DFT results

| Compound | Symmetry | Case | Functional | Remark | Result |
|---|---|---|---|---|---|
| bare AlN(10-10) | - | C atom (in C2H5; bonded to 2 H and C, and to Al of the surface) of reacted GaEt3 (split into C4H10Ga (on Al and N) and C2H5 (on Al)), coverage 1.08 per nm² | HSE06 ΔSCF on r²SCAN+rVV10 geometries | not checked against measurements; other products may be lower | core-level C 1s binding-energy shift (relative to C bonded to 2 H, C and Ga in gaseous GaEt3) -1.81 eV |
| amorphous InGaZnO_x (In/Ga/Zn molar ratio 5/1/6) | - | O atom (bonded to 1 In and 3 Zn; 3.69 Å from the defect) at an O vacancy (charge +2; the missing O was bonded to 2 In and 1 Ga; nearest metals Ga at 1.8 Å, In at 2.4 Å, In at 2.6 Å, Zn at 3.2 Å and In at 3.5 Å) | r2SCAN | such values missed their lab check; a learned potential made the glass | quadrupole coupling C_Q of ¹⁷O 3.16 MHz; field-gradient asymmetry η 0.68 |
| H_ad–Sn_W complex, free-standing 2H-phase WSe2 single layer | - | - | HSE06 | the same atoms are lower as another defect; a lower bound, as the guest's own compounds aren't counted; not checked against measurements | formation energy when neutral (W-rich, with Sn from α-Sn and H from H2 gas) 4.85 eV; formation energy when neutral (Se-rich, with Sn from α-Sn and H from H2 gas) 2.91 eV |
| indiffusion of atomic nitrogen at the aluminum/iridium-terminated IrAl(110) surface | - | θ_N = 5.9 nm⁻² (3 atoms/cell), least-bound atom, IS: lowest subsurface minimum at depth ≤ 2.15 Å, FS: lowest minimum at depth 2.15–4.3 Å, rest of the adlayer still adsorbed | r²SCAN+rVV10 on rescaled rev-vdW-DF2 geometries | not checked against measurements; the layer reconstructs the surface, and other reconstructions may be lower | overall barrier (without zero-point energy) 2.58 eV |
| monoclinic zirconia | P2_1/c | zinc-for-zirconium substitution, direction-averaged, q = -2, n_def = 1e20 cm⁻³, carrier-phonon scattering not included | HSE06 (partly with r²SCAN force constants) + T-matrix and Boltzmann transport | the same calculation in r2SCAN missed its lab check on dopants that give free carriers; the defect's scattering is probably a little low; the host's anharmonic force constants fit less well than usual | reduction of the lattice thermal conductivity at 300 K 19 % |
| beta-Si3N4 | P63/m | Al on Si's site next to Si on N's site, in its lowest form at each charge | HSE06 | the pair may not be bound; not checked against measurements | change in formation energy at a hydrostatic volume change of -1.5% (charge 0) 458 meV; change in formation energy at a hydrostatic volume change of +1.5% (charge 0) -455 meV; change in formation energy at -2% biaxial strain in the (001) plane (charge 0) 1361 meV; change in formation energy at +2% biaxial strain in the (001) plane (charge 0) -1462 meV; change in formation energy at -1% strain under uniaxial stress along [100] in the most favourable orientation (charge 0) 169 meV; change in formation energy at +1% strain under uniaxial stress along [100] in the most favourable orientation (charge 0) -239 meV |
| isolated Fe adatom at the B-type step (triangular microfacet) on Pt(111) | - | - | PBEsol | - | distance to the nearest Pt atom (at the step's foot) 2.43 Å; Bader charge (at the step's foot) 0.76 e; magnitude of its Hirshfeld spin moment (at the step's foot) 3.43 μB |
| hydroxylated monoclinic HfO2(001), with 7.6 bridging OH per nm², then modified (OH replaced by Cl: 0.9 per nm²) | - | recoil ejection of HfCl from the surface, HfCl with its shared ligands kicked outward normal to the surface, its Hf bonded to 5 surface O atoms and its Cl atoms making 1 bonds to surface Hf, Hf 1.80 Å under the uppermost atom, 1.06 nm², 0 K | HSE06 on r²SCAN geometries | not checked against measurements | frozen-atom removal energy (to take neutral HfCl far away with every atom frozen) 20.08 eV |
| bare Cu(111) | - | N atom (in a molecule with no bond to the surface; bonded to H and 2 C) of intact adsorbed pyrrole, coverage 1.14 per nm² | r²SCAN ΔSCF on r²SCAN+rVV10 geometries | not checked against measurements; a charge-transfer final state, so the main line may lie higher | core-level N 1s binding-energy shift (relative to N bonded to H and 2 C in gaseous pyrrole, after adding the adsorbate-free surface's work function) -0.82 eV; final-state (screening) part of the N 1s shift (relative to N bonded to H and 2 C in gaseous pyrrole, after adding the adsorbate-free surface's work function) -2.62 eV |
| Si(100)-(2×1):Br with one Br on each dimer atom | - | etch step (*Si)2(*SiBr)SiBr + Cl(g) → (*Si)2SiBrCl + *SiBr• (Cl• breaking the Si-Si dimer bond), simulation cell with a 1.18 nm² cross-section parallel to the surface | HSE06-D3(BJ)//r²SCAN+rVV10 with a ωB97M-V cluster correction | not checked against measurements; without the halogen atom's spin-orbit coupling | adsorption energy before reaction (negative if bound) -0.25 eV; reaction energy (from the separated reactants to the product) -1.06 eV |
| solid Ba(C5Me5)2(C4H13N3) (C4H13N3 has SMILES NCCNCCN) | - | molecular solid, space group C2/c, 4 f.u. per primitive cell, ordered approximation to the disordered crystal | PBE0-D4//rev-vdW-DF2 | the same calculation in rev-vdW-DF2 missed its lab check on differences between like compounds; melting and decomposition are ignored; this method overstates metal-organics' vapor pressures, on average over tenfold; a very soft mode may overstate the entropy and pressure | log10 of the vapor pressure in Pa (25 °C) -6.9; log10 of the vapor pressure in Pa (225 °C) 3.1; log10 of the vapor pressure in Pa (275 °C) 4.4; log10 of the vapor pressure in Pa (325 °C) 5.5; sublimation temperature at a vapor pressure of 1 Torr 468 K |
| Cl-substituted ZnTe (F-43m, 1.56% Cl occupancy on the Te site, 2.8×10²⁰ cm⁻³) | - | periodic impurity array (q = 0), undoped r2SCAN+rVV10 latt. params., w/o SOC | TASK on r²SCAN geometries | the same calculation in HSE06 missed its lab check | calculated change in the band gap on doping (between the host-like band edges) -0.212 eV |
| amorphous In-Ga oxide (In:Ga = 1:2) | - | O atom (neighbours Ga at 1.89 Å (which has 5 O), Ga at 2.07 Å (5 O), In at 2.09 Å (5 O), In at 2.22 Å (6 O); 3.97 Å from the defect) at an O vacancy (charge +2; the missing O was bonded to 2 In and 1 Ga; nearest metals Ga at 2.1 Å, In at 2.4 Å, In at 2.7 Å, Ga at 3.0 Å and Ga at 3.4 Å) | LAK with a full core hole on r²SCAN geometries | such values missed their lab check; a learned potential made the glass | shift of the onset of the O K-edge absorption (relative to the same atom without the defect) 0.72 eV; shift of the centroid of the O K-edge absorption (relative to the same atom without the defect) 0.48 eV |
| amorphous InGaZnO_x (In/Ga/Zn molar ratio 2/1/2) | - | In atom (bonded to 5 O; 3.76 Å from the defect) at an O vacancy (charge 0; the missing O was bonded to 1 In, 1 Ga and 1 Zn; nearest metals Ga at 1.6 Å, In at 1.6 Å, Zn at 2.0 Å, In at 3.3 Å and Zn at 3.4 Å) | HSE06 on r²SCAN geometries | such values missed their lab check, which had only other elements; a learned potential made the glass | quadrupole coupling C_Q of ¹¹⁵In -168 MHz |
| the reaction Ni(CH2CHCH2)(Cp)* → Ni(CH2CCH2)(Cp)* + H* on Si-terminated NiSi2(111) precovered with 15.6 Ni per nm² | - | 1.15 nm² cell | rev-vdW-DF2 | this method missed its lab check on clean surfaces' barriers | activation barrier from the adsorbed reactant 1.14 eV; energy of the transition state relative to the gas-phase reactant -1.33 eV |
| clean W(110) surface | - | surface W atom (bonded to 10 W, and to S of the adsorbate; level with the adsorbate-free surface's top heavy atom; one of 2 alike) beside intact adsorbed BuSH, adsorbed at an areal density of 0.88/nm² | r²SCAN on r²SCAN+rVV10 geometries | at best metastable, as a reacted form is lower | Bader charge of W (ground state) 0.14 e; Bader charge of W (with the core hole, counting its charge) -0.45 e; range of the initial-state W 4f7/2 shifts over the like atoms (highest less lowest) 0.06 eV |
| a single Re adatom on Rh(111) | - | unreacted with the surface | RPBE | the same calculation in r2SCAN+rVV10 missed its lab check | binding energy against the free atom (positive if bound) 4.60 eV |
| MoOCl4 adsorbed on Mo(321) precovered with 5.4 Si per nm² | - | 1.11 nm² cell | RPBE//rev-vdW-DF2 | the same calculation in rev-vdW-DF2 missed its lab check on clean surfaces; it may split as it lands | adsorption energy (negative if bound) -2.19 eV; change in adsorption energy from the clean surface (positive if weaker) 2.46 eV |
| molybdenum phosphide | P-6m2 | vacancy-mediated osmium diffusion, Mo-site substitutional–vacancy pair, vacancy also on the Mo site | PBEsol on r²SCAN geometries | not checked against measurements; a structure wasn't relaxed in its final electronic state | solute-vacancy binding energy (positive if they attract) 0.22 eV |
| one vanadium atom on an unsupported 1H-MoSe2 monolayer with two neighbouring columns of selenium removed | - | - | rev-vdW-DF2 on r²SCAN+rVV10 geometries | the same calculation in r2SCAN+rVV10 missed its lab check | binding energy (at its deepest site, against the free atom, positive if bound) 5.05 eV; energy relative to the free atom (at the transition state for passing through) -4.36 eV; energy relative to an adatom on the pristine sheet (at its deepest site) -2.89 eV; energy relative to an adatom on the pristine sheet (at the transition state for passing through) -2.20 eV |
| amorphous indium-tantalum oxide with a cation ratio of In:Ta = 5:1 | - | - | r2SCAN | a learned potential made the glass; not checked against measurements | mean Bader charge of In 1.95 e; mean Bader charge of Ta 2.98 e; mean Bader charge of O -1.28 e |
| non-crystalline SrTiO3 | - | reaction Sr-O + NH3 → Sr-NH2 + H-O of one molecule with one Sr-O bond, at one 2.5 Å bond picked as typical, with the attacked Sr bonded to 8 O, and the leaving O to 1 Ti and 4 Sr at angles of 87°, 95°, 104° and 105° to the bond, with the molecule beside it, before it reacts | r²SCAN+rVV10 | a learned potential made the glass; other bonds change too | distance from the attacked Sr to the leaving O 2.50 Å; distance from the attacked Sr to the molecule's N 5.50 Å; distance from the molecule's N to the transferred H 1.03 Å; distance from the leaving O to the transferred H 4.86 Å |
| Al-site Pd at the symmetric tilt grain boundary with (112) boundary plane and [1-10] tilt axis in θ-CuAl2 | - | area per solute atom of 0.83 nm² | r2SCAN | not checked against measurements | segregation energy from a substitutional site in bulk CuAl2 (negative if bound) (most stable site) -0.77 eV |
| SiO2 (amorphous, OH coverage 4.1 nm⁻²) | - | reaction (O)2Zr(C5H5)(NMe2)* + H2O → (O)2Zr(C5H5)(OH)* + HNMe2 (co-reactant's ligand exchange; following O-H* + ZrCp(NMe2)3 → O-Zr(C5H5)(NMe2)2* + HNMe2 and then O-H* + O-Zr(C5H5)(NMe2)2* → (O)2Zr(C5H5)(NMe2)* + HNMe2; the grafted Zr is bonded to two O of the surface), calculated in a cell of 1.45 square nanometers | r²SCAN+rVV10 | not checked against measurements; one patch of a glass that a learned potential made; the reference surface relaxed to a lower form | adsorption energy before reaction (negative if bound) -0.69 eV; reaction energy (from the separated reactants to the separated products) -0.31 eV; reaction energy (from the separated reactants to the separated products, at the best site found) -0.39 eV; reaction energy (from the separated reactants to the adsorbed products, before desorption) -1.05 eV; desorption energy of the gaseous product 0.74 eV |